HSE gives the Zn3Ni2Pd2(10-11) surface (space group R-3m) (10.5-Å-thick slab) a vacuum work function of 4.03 eV.
GGA-PBEsol predicts that the Pt3La3P2(001) surface (space group Cmcm) (7.7-Å-thick slab) has a vacuum work function of 3.88 eV.
optB88-vdW predicts that the (10-10) surface of MnNi5 (space group P-62m) (7.4 Å film) has a vacuum work function of 4.21 eV.
MS-PBEl gives the Ni2CoTa(100) surface (space group I-4m2) (5.4-Å-thick slab) a vacuum work function of 4.37 eV.